Compound  Theory  Remark  Insulator density [g/cm³]  Insulator's optical permittivity
amorphous Ta0.6Ti0.4O2.3 on InGaAs2  r²SCAN  a learned potential made the glass; this method failed its lab check  5.520  4.055
amorphous Ga0.6Zr0.4O1.7 on GaN  r²SCAN  a learned potential made the glass  5.076  3.842
InAs/a-HfO2 interface  r²SCAN  a learned potential made the glass; this method failed its lab check  8.912  4.128
InGaAs2/a-Ta0.7Si0.3O2.35 interface  r²SCAN  a learned potential made the glass; this method failed its lab check  5.440  3.288
GaN/a-PO2.14N0.24 interface  r²SCAN  a learned potential made the glass  1.888  2.033
InP/a-B0.6Ti0.4O1.46N0.16 interface  r²SCAN  a learned potential made the glass; this method failed its lab check  2.364  3.207
4H-SiC/a-SiO0.44N1.04 interface  r²SCAN  a learned potential made the glass  2.609  3.225
Si/a-ZrO1.45N0.36 interface  r²SCAN  a learned potential made the glass; this method failed its lab check  5.311  5.245
4H-SiC/a-Si0.8Ti0.2O1.71N0.19 interface  r²SCAN  a learned potential made the glass  2.420  2.640
Si3Ge/a-SiO0.44N1.04 interface  r²SCAN  a learned potential made the glass; this method failed its lab check  2.609  3.225
GaN/a-Ga0.6La0.4O1.5 interface  r²SCAN  a learned potential made the glass  5.375  3.590
GaN/a-Y0.6Si0.4O1.7 interface  r²SCAN  a learned potential made the glass  4.061  3.127
amorphous Al0.5Mg0.5O0.91N0.23 on monolayer WS2  r²SCAN  a learned potential made the glass; this method failed its lab check  2.876  3.073
WS2 monolayer/a-Mg0.7B0.3O1.15 interface  r²SCAN  a learned potential made the glass; this method failed its lab check  2.646  2.566
GaN/a-Ge0.6Si0.4O2 interface  r²SCAN  a learned potential made the glass  3.045  2.345
amorphous Lu0.8Nb0.2O1.7 on Ge  r²SCAN  a learned potential made the glass; this method failed its lab check  8.210  3.835